DFT results

Formula; Symmetry; System; Method; Remark; Result
WTi2C3; Cm, No. 8; on the lattice of WMo2C3; optB88-vdW; -; density of states within about 0.2 eV of the Fermi level 0.626 states/eV per atom
Ga2B3As3Sb2; Imm2, No. 44; at 16 GPa; PBEsol; -; volume 16 Å³ per atom
ordered Ga0.5Al0.5BN2; Pm, No. 6; +3% biaxial strain in the (010) plane, other dimensions held; LDA; -; "energy relative to the unstrained cell 31.80 meV/atom; mean in-plane stress, positive in tension 20.13 GPa"
YRu2AsSi; I4mm, No. 107; -; PBEsol; -; "elastic constant C33 260.6 GPa; elastic constant C44 79.82 GPa; Drude plasma energy (mean over directions) 4.635 eV; Drude plasma energy (in the basal plane) 3.917 eV; Drude plasma energy (along c) 5.811 eV; resistivity times mean free path, ρλ (mean over directions) 14.70 10⁻¹⁶ Ω m²"
Ti3InN; Pm-3m, No. 221; -; rVV10; -; formation energy -0.9 eV per atom
TaB; Cmcm; +1.5% uniaxial strain along [001]; rSCAN; -; "density of states within about 0.2 eV of the Fermi level 0.198 states/eV per atom; mean Fermi velocity 6.662 10⁵ m/s"
antiperovskite Ba3SnO; -; -; PBEsol; -; "shear modulus (Hill average) 27.52 GPa; Young's modulus (Hill average) 67.53 GPa; elastic constant C11 76.72 GPa; elastic constant C12 23.48 GPa; elastic constant C44 28.14 GPa; Poisson's ratio (Hill average) 0.227"
ordered W0.625Mo0.375; Im-3m, No. 229; -; LDA; -; calculated band gap 0.0 eV
MgTlO6I; P312, No. 149; at 4 GPa; MACE-MPA-0 (machine-learned potential); without LO-TO splitting; highest zone-center phonon frequency 656 cm⁻¹
LaTaO4; P4/nbm, No. 125; -; rev-vdW-DF2; doubtful: it includes the strain energy of another functional's geometry; formation energy -3.4 eV per atom
TaSn2; I4/mcm, No. 140; -; r2SCAN-L; -; formation energy 0.1 eV per atom
TiCo4Ag3; I4/mmm, No. 139; -; PET-OMat-S (machine-learned potential); without LO-TO splitting; highest zone-center phonon frequency 252 cm⁻¹
BaMgAgGe2; I-4m2, No. 119; -; PET-OMAD-S (machine-learned potential); -; "shear modulus (Hill average) 35.83 GPa; Young's modulus (Hill average) 88.04 GPa; elastic constant C11 99.45 GPa; elastic constant C12 23.67 GPa; elastic constant C13 37.32 GPa; elastic constant C33 91.09 GPa"
Cd2Hg2SSeTe2; Cmm2; -; r2SCAN; -; formation energy -0.4 eV per atom
Rb2PdF5; P4/mmm, No. 123; at 7.5 GPa; PET-MAD-S 1.6 (machine-learned potential); -; volume 16 Å³ per atom
Sc2Co4BCSi2; Amm2, No. 38; -; BLYP; -; calculated band gap 0.0 eV
SrMnCuP2; I-4m2, No. 119; -; LDA; not the ground state; "density of states within about 0.2 eV of the Fermi level 0.781 states/eV per atom; spin polarisation near the Fermi level -26.09 %; largest spin moment on one atom 2.565 μB"
ScSbTe; P4/nmm, No. 129; -; PBEsol; -; calculated band gap 0.0 eV
ordered In0.25Ga0.75P0.75Sb0.25; P3m1, No. 156; +1.6% biaxial strain in the (11-20) plane; r2SCAN; -; lowest optical phonon at the zone centre (negative if imaginary) 45.82 cm⁻¹
MgGa2; Fd-3m, No. 227; -; PET-OMAD-S (machine-learned potential); -; "shear modulus (Hill average) 9.90 GPa; Young's modulus (Hill average) 27.88 GPa; elastic constant C11 58.73 GPa; elastic constant C12 46.51 GPa; elastic constant C44 13.68 GPa; Poisson's ratio (Hill average) 0.408"
Pt2B; Fm-3m; -; HISS; doubtful: it includes the strain energy of another functional's geometry; energy relative to the Pnnm structure 73.27 meV/atom
ordered Ga0.75Al0.25P0.75As0.25; Amm2, No. 38; -; MS0; -; volume 21 Å³ per atom
B4P2AsSb; P-4m2; -; GFN1-xTB (tight binding); without LO-TO splitting; highest zone-center phonon frequency 750 cm⁻¹
ScPtZn; I4mm, No. 107; -; AM05; -; calculated band gap 0.0 eV
Cs2PbSeSO8; R3m, No. 160; -; PBEsol; -; "hole mass (harmonic mean over directions) 3.119 m_e; highest zone-centre vibration of the computed cell 1113 cm⁻¹"
CdGaSbTe; R3m; +1.5% biaxial strain in the (0001) plane; PBEsol; without LO-TO splitting; highest zone-center phonon frequency 197 cm⁻¹
AgAl4; R-3m, No. 166; +2% uniaxial strain along [11-20], other dimensions held; PBEsol; without LO-TO splitting; highest zone-center phonon frequency 325 cm⁻¹
ZrMnCoGe; F-43m; -3% biaxial strain in the (001) plane; B3LYP+SOC; -; "calculated smallest direct gap 1.566 eV; energy relative to the unstrained cell 29.15 meV/atom; mean in-plane stress, positive in tension -11.56 GPa"
BaAu2Ga; R-3m; -; LDA; -; volume 24 Å³ per atom
CaZn3Au4; P4/mmm, No. 123; -; PBEsol; without LO-TO splitting; highest zone-center phonon frequency 241 cm⁻¹
chalcopyrite-type BeSiP2; -; -; r2SCAN; -; volume 17 Å³ per atom
Mg2AlNbO6; I4/m; -; PBEsol; -; calculated band gap 3.4 eV